Simulation summary

According to SCAN+rVV10, a neutral W antisite on the Br site (site 1 of 2) in WCl2Br2 [Immm, orthorhombic] (30-atom cell) has a net spin moment of the cell of 1.001 μB and a largest spin moment on one atom of 0.753 μB.